Calculated properties

crystal, symmetry, theory, DOS(EF) [per eV per atom]
orthorhombic Zn₅Cu₆Si, Cmmm, r2SCAN meta-GGA, 0.20
TiNb2Mo, P4/mmm, r2SCAN meta-GGA, 1.21
triclinic W₂V₄Ti, P1, r2SCAN meta-GGA, 1.04
monoclinic Pt₂LaGe₂, P2₁/m, r2SCAN meta-GGA, 0.49
hexagonal Ir₃SrSi₂, P6/mmm, r2SCAN meta-GGA, 0.32
Sc4O, Cmce, r2SCAN meta-GGA, 0.79
orthorhombic Bi₃In₃Sr₂, Pmmm, r2SCAN+rVV10, 0.37
cubic AlGaCu, F4̄3m, r2SCAN meta-GGA, 0.25
hexagonal FeSc₆S₂, P6̄2m, r2SCAN meta-GGA, 0.84
rhombohedral Zn₂Rh₇Ca₃, R3̄m, r2SCAN meta-GGA, 0.70
tetragonal Al₈NiY₂, P4/mmm, r2SCAN meta-GGA, 0.26
monoclinic ZnCu₂Ni, C2/m, r2SCAN meta-GGA, 0.34